{"compound": "neutral F atom interacting with a neutral Tl atom in vacuum", "system": "lowest unrestricted SCF solution located", "method": "scalar-relativistic r2SCAN", "net number of unpaired spins (0.25 Å apart)": 2, "net number of unpaired spins (0.3 Å apart)": 2, "net number of unpaired spins (0.35 Å apart)": 2, "net number of unpaired spins (0.4 Å apart)": 2, "net number of unpaired spins (0.45 Å apart)": 2, "net number of unpaired spins (0.5 Å apart)": 2}
{"compound": "gas-phase dissociation ZnEt(NHtBu)⁻ → ZnEt⁻ + NHtBu", "method": "ωB97M-V//ωB97X-D3(BJ)", "remark": "not checked against measurements; the ion is at best metastable", "dissociation energy at 0 K [eV]": 2.21}
{"compound": "otherwise Cl-covered Si(001)-2×1", "system": "reaction NH3(g) → NH2* + H* (dissociative adsorption) at the two atoms of one dimer (bare Si and bare Si), 2.36 nm² cell", "method": "r2SCAN+rVV10", "change in the cell's outward dipole (at the transition state, from the surface before the step) [e Å]": 0.28, "Hirshfeld charge of the reacting N atom (at the transition state) [e]": -0.20, "Hirshfeld charge of the reacting H atom (at the transition state) [e]": 0.03, "change in the cell's outward dipole (with the products adsorbed, from the surface before the step) [e Å]": 0.19}
{"compound": "non-crystalline In-Zn oxide of metal composition In:Zn = 1:5", "system": "O atom (bonded to 4 Zn; 3.19 Å from the defect) at interstitial H (charge +1; as a hydroxyl; nearest metals Zn at 2.5 Å, Zn at 2.5 Å, Zn at 2.6 Å, Zn at 2.7 Å and Zn at 2.8 Å)", "method": "DFT (r2SCAN)", "remark": "not checked against measurements; a learned potential made the glass; includes a lasting rearrangement of the glass; without the cell's charged background, about 0.2 eV higher per unit of positive charge; with the core hole its sign may differ", "initial-state O 1s binding-energy shift (relative to its element's mean in the defect-free film) [eV]": -0.12, "initial-state O 1s binding-energy shift (relative to the same atom without the defect) [eV]": 0.08}
{"compound": "monoclinic HfO2", "space_group": "P21/c", "system": "hafnium–oxygen divacancy, charge -1, spin 1/2, on the O site with 3 Hf at a mean 2.08 Å, about C1 symmetry, nucleus: Hf with 7 O at 2.01 to 2.26 Å, 2.12 Å from the atom with the most spin", "method": "PBEsol on HSE06 geometries", "remark": "this charge is never the stable one; the isotropic part lacks core polarization", "isotropic ¹⁷⁷Hf hyperfine coupling a [MHz]": -19.6, "axial ¹⁷⁷Hf hyperfine coupling b (A∥ = a + 2b) [MHz]": -0.55}
{"compound": "loss of one H atom from adsorbed CCHC to the surface, forming CCC* and H*, on Al-terminated Al3Ti(110)", "method": "r2SCAN+rVV10//rev-vdW-DF2", "remark": "the same calculation in rev-vdW-DF2 missed its lab check", "activation barrier from the adsorbed reactant [eV]": 1.52}
{"compound": "rhombohedral Sb2Te3", "system": "B at an interstitial site, Δμ_i = 0 for all elements, relative to the elemental phases", "method": "hybrid DFT (HSE06)", "remark": "an unsure finite-size correction; a lower state may be missing; not checked against measurements", "formation energy with Fermi level in mid gap [eV]": 2.19, "most stable charge with Fermi level in mid gap [e]": 1, "formation energy with Fermi level at valence band top (charge +3) [eV]": 1.80, "formation energy with Fermi level at valence band top (charge +1) [eV]": 1.97}
{"compound": "cubic Sc2O3", "system": "Ti substituting for Sc, site 8a, first coordination shell 6 × O, average site–O distance 2.12 Å", "method": "DFT (r2SCAN)", "remark": "the spin is unsure", "unpaired electrons (charge +1)": 0.0, "unpaired electrons (charge 0)": 1, "unpaired electrons (charge -1)": 2, "local moment on the Ti atom (charge 0, in its PAW sphere) [μB]": 0.85, "local moment on the Ti atom (charge -1, in its PAW sphere) [μB]": 1.41}
{"compound": "gas-phase dissociative electron attachment e⁻ + 1,2,4,5-C6H2F4 → C6HF4⁻ (SMILES Fc1[c]c(F)c(F)cc1F) + H", "system": "parent molecule: 1,2,4,5-tetrafluorobenzene", "method": "PBE0-D3(BJ)//ωB97X-D3(BJ)", "remark": "not checked against measurements", "thermochemical threshold energy at 0 K [eV]": 2.10}
{"compound": "ZnO", "system": "N substituting for O, spin-1 center in the +1 charge state, symmetry close to C1", "method": "hybrid DFT (HSE06)", "remark": "such values missed their lab check; this charge is never the stable one; not corrected for spin contamination", "zero-field splitting D (spin-spin part only) [MHz]": 32346, "size of the zero-field splitting E (spin-spin part only) [MHz]": 385}
{"compound": "(101)-oriented α-cristobalite SiO2 with a single-silanol surface concentration of 4.9 × 10¹⁴ cm⁻²", "system": "O atom (in C3H9O3Si; bonded to O and Si; accepting an H bond from O) of the adsorbed product of the step O-SiMe3* + O3 → O-SiMe2(OOOMe)* (earlier: SiMe3(NMe2) binds at O-H and loses NMe2 as HNMe2), coverage = 0.61/nm2", "method": "r2SCAN on r2SCAN+rVV10 geometries", "remark": "the product may have lower forms; less sure, as electrons probably drifted into a level that the hole pulls down", "Bader charge of O (with the core hole, counting its charge) [e]": -0.46, "adsorbate's gain of Bader electrons with the core hole (which overstates the charge transfer)": 0.11}
{"compound": "TiNCl* → TiN* + Cl* on the N/Ti-terminated TiN(100) surface", "method": "rev-vdW-DF2", "remark": "this method puts whole depositions too far uphill", "reaction energy (each species adsorbed separately) [eV]": 1.05}
{"compound": "Zn atom inserted into amorphous MgAl2O4", "system": "net charge +2, Fermi energy at midgap, cell average over ground-state sites", "method": "DD-PBE0 on r2SCAN geometries", "remark": "not checked against measurements; a learned potential made the glass", "solution energy (against a free Zn atom) [eV]": -1.63}
{"compound": "monoclinic ZrO2", "space_group": "P21/c", "system": "Sb on Zr's site, charge +1, no free-carrier scattering, 1e20 defects/cm³, averaged over directions", "method": "PBEsol (partly with r2SCAN force constants) + T-matrix and Boltzmann transport", "remark": "the same calculation in r2SCAN missed its lab check on dopants that give free carriers; the defect's scattering is probably a little low; the host's anharmonic force constants fit less well than usual", "lattice thermal conductivity at 300 K (free paths limited by boundaries to 20 nm) [W/(m K)]": 4.73, "lattice thermal conductivity at 300 K (free paths limited by boundaries to 100 nm) [W/(m K)]": 6.56, "lattice thermal conductivity at 300 K (free paths limited by boundaries to 1000 nm) [W/(m K)]": 8.31}
{"compound": "loss of one Cl atom from adsorbed SiClF2 to the surface, forming SiF2* and Cl*, on Si-terminated CoSi2(111)", "method": "harmonic transition-state theory on rev-vdW-DF2", "remark": "this method missed its lab check on barriers", "log10 of the forward rate constant in s⁻¹ (200 °C)": 8.1, "log10 of the forward rate constant in s⁻¹ (300 °C)": 8.9, "log10 of the forward rate constant in s⁻¹ (400 °C)": 9.5, "log10 of the backward rate constant in s⁻¹ (300 °C, per site at unit coverages)": 11.0}
{"compound": "amorphous HfSiO4 network", "system": "reaction Hf-O + HCl → Hf-Cl + H-O of one molecule with one Hf-O bond, single representative site, r(Hf–O) = 2.24 Å, 6 O on the attacked Hf, 1 Si + 2 Hf on the leaving O, angles to the bond 104°/127°", "method": "r2SCAN+rVV10", "remark": "this method missed its lab check on reaction energies; a learned potential made the glass; other bonds change too; the search is unsure in glasses with a metal; the molecule splits at another bond first; the attacked bond doesn't fully break", "free energy of reaction (each gas at 1 bar, 25 °C) [eV]": 1.03, "free energy of reaction (each gas at 1 bar, 400 °C) [eV]": 1.62, "free energy of reaction (each gas at 1 bar, 900 °C) [eV]": 2.38}
{"compound": "amorphous indium gallium zinc oxide with an atomic ratio of In:Ga:Zn = 1:3:6", "system": "O atom (bonded to 2 In and 2 Zn at 1.85 to 2.25 Å), no defects, quench #2", "method": "LAK on r2SCAN geometries", "remark": "such values missed their lab check; a learned potential made the glass", "quadrupole coupling C_Q of ¹⁷O [MHz]": 1.64}
{"compound": "gas-phase reaction Sr(triaz)2 → Sr(triaz) + triaz", "system": "triaz: 1,3-diisopropyltriazenido", "method": "a collision-limit estimate on r2SCAN-D4//PBE0-D3(BJ)", "remark": "not checked against measurements", "log10 of an upper bound on the high-pressure rate constant in s⁻¹ (200 °C)": -20.5, "log10 of an upper bound on the high-pressure rate constant in s⁻¹ (300 °C)": -13.3, "log10 of an upper bound on the high-pressure rate constant in s⁻¹ (400 °C)": -8.3}
{"compound": "4H-SiC", "system": "Si on the C site neighboring H at an interstitial site, 4H polytype, charge 0, spin 1/2, on the hexagonal site of C, about Cs symmetry, nucleus: Si with 1 H at 1.84 Å, 3 C at 1.87 to 1.88 Å and 1 Si at 2.18 Å, 1.84 Å from the atom with the most spin", "method": "hybrid DFT (HSE06)", "remark": "this charge is never the stable one; the isotropic part lacks core polarization", "isotropic ²⁹Si hyperfine coupling a [MHz]": -118, "axial ²⁹Si hyperfine coupling b (A∥ = a + 2b) [MHz]": -11.7}
{"compound": "bare W(110)", "system": "reaction MoO2Cl2 → MoO2Cl* + Cl* at a full inhibitor layer of butanethiol (bound by BuSH → C4H9* + S* + ½ H2; 2.7 per nm²), less one molecule per cell,, 1.48 nm² cell", "method": "r2SCAN+rVV10", "remark": "not checked against measurements", "reaction energy (from the separated reactants to the adsorbed products) [eV]": -4.67}
{"compound": "one Rh atom on free-standing pristine monolayer 1T-ZrS2", "system": "where it lands", "method": "r2SCAN+rVV10", "Bader charge of Rh [e]": 0.09, "Hirshfeld moment of Rh [μB]": 0.66, "net spin moment [μB]": 1, "shortest Rh-S distance [Å]": 2.30, "shortest Rh-Zr distance [Å]": 2.86}
{"compound": "neutral Hf atom interacting with a neutral Pb atom in vacuum", "system": "lowest-energy electronic solution found, interaction potential in units of the bare nucleus–nucleus Coulomb energy", "method": "scalar-relativistic r2SCAN", "remark": "not checked against measurements; lacks spin-orbit coupling, which matters here", "screening function (1.2 Å apart)": 0.00200, "screening function (1.3 Å apart)": 0.00144, "screening function (1.4 Å apart)": 0.00103, "screening function (1.5 Å apart)": 0.000736, "screening function (1.6 Å apart)": 0.000518, "screening function (1.8 Å apart)": 0.000238}
{"compound": "amorphous indium gallium zinc oxide with an atomic ratio of In:Ga:Zn = 3:1:2", "system": "O atom (bonded to 4 Zn; 2.66 Å from the defect) at interstitial H (charge -1; as H on metal; nearest metals Ga at 1.6 Å, Zn at 2.1 Å, In at 3.1 Å, Zn at 3.2 Å and In at 3.3 Å)", "method": "DFT (r2SCAN)", "remark": "not checked against measurements; a learned potential made the glass; usually not the lowest form at this charge; includes a lasting rearrangement of the glass; without the cell's charged background, about 0.2 eV higher per unit of positive charge; with the core hole its sign may differ", "initial-state O 1s binding-energy shift (relative to its element's mean in the defect-free film) [eV]": -0.10, "initial-state O 1s binding-energy shift (relative to the same atom without the defect) [eV]": -0.07}
{"compound": "anatase polymorph of TiO2", "system": "(112) epitaxial film at a biaxial misfit strain of +3%, C2/c phase", "method": "r2SCAN+rVV10", "remark": "not checked against measurements", "mean bond length of Ti [Å]": 1.960, "shortest bond of Ti [Å]": 1.942, "effective coordination number of Ti": 6, "largest displacement of Ti from its ideal site [Å]": 0.05, "largest displacement of O from its ideal site [Å]": 0.06}
{"compound": "electron-impact ion-pair formation from gas-phase In(NCO) giving In⁺ + NCO⁻", "method": "ωB97M-V//ωB97X-D3(BJ)", "remark": "not checked against measurements", "thermochemical threshold energy at 0 K [eV]": 6.41}
{"compound": "one Xe atom on free-standing monolayer h-BN with a triangular nine-atom hole (six B and three N) whose 9 rim atoms each carry one H", "system": "at the vdW adsorption minimum", "method": "r2SCAN+rVV10", "computed gap between the filled and empty levels at Γ (in a periodic sheet of 96 atoms) [eV]": 4.79}
{"compound": "H interstitial in amorphous InGaZnO4", "system": "Fermi energy at E_C, chemical potential set by ½H2", "method": "HISS", "remark": "a learned potential made the glass; the activation energy is too high, to judge by measurements", "standard deviation over samples of the lowest formation energy plus long-range migration barrier (charge +1) [eV]": 0.12}
{"compound": "bare Ru(0001) versus methylated amorphous SiO2 (SiOCH model) with 2.8 Si-CH3 per nm² and 1.4 OH per nm²", "system": "initial uptake of tricarbonyl(trimethylenemethane)ruthenium after the inhibitor 2,2,6,6-tetramethyl-3,5-heptanedione (enol) (100 Pa; a full layer wherever it stays), precursor pressure of 10 Pa", "method": "transition-state theory on optB88-vdW//r2SCAN+rVV10 (no better than guessing on published processes)", "remark": "r2SCAN+rVV10 missed its lab check on sticking probabilities; first steps on ideal surfaces, not a film's selectivity; one patch of a glass that a learned potential made; the slab may have a lower form; this approach missed its lab check on selectivity; uptake on Ru(0001) is rough; uptake on SiOCH may be too low", "log10 of the uptake rate on Ru(0001) over that on SiOCH (150 °C)": -11.6}
{"compound": "gas-phase reaction BiCl2(NEtMe) → BiCl2 + NEtMe", "method": "CCSD(T)//PBE0-D3(BJ)", "remark": "not checked against measurements", "bond dissociation enthalpy at 298 K [kJ/mol]": 196.1}
{"compound": "the reaction CH2CHCHCH2O* → CH2CHCCH2O* + H* on Ru(10-15)", "method": "RPBE//rev-vdW-DF2", "remark": "not checked against measurements", "reaction energy (each species adsorbed separately) [eV]": 0.56}
{"compound": "gas-phase reaction Fe(dmp)2 → Fe(dmp) + dmp", "system": "dmp: 3-dimethylaminopropyl", "method": "a collision-limit estimate on r2SCAN-D4//PBE0-D3(BJ)", "remark": "not checked against measurements; a ground state's spin is unsure", "log10 of an upper bound on the high-pressure rate constant in s⁻¹ (200 °C)": -11.3, "log10 of an upper bound on the high-pressure rate constant in s⁻¹ (300 °C)": -5.5, "log10 of an upper bound on the high-pressure rate constant in s⁻¹ (400 °C)": -1.5}
{"compound": "amorphous In-Ga-Zn oxide (In:Ga:Zn = 5:1:3)", "system": "O atom (bonded to 3 In and 1 Zn at 2.09 to 2.38 Å), defect-free, quenched sample 3", "method": "HSE06 on r2SCAN geometries", "remark": "such values missed their lab check; a learned potential made the glass", "quadrupole coupling C_Q of ¹⁷O [MHz]": -1.16}